First-principles data

| Crystal | Space group | System | Functional | Longest center-to-vertex distance in the Mo coordination polyhedron [Å] | Perpendicular strain ε_⊥ along the (100) normal [%] |
|---|---|---|---|---|---|
| HfMoGe | Pnma | (100) in-plane biaxial strain of +1.5% | r²SCAN | 2.767 | -1.209 |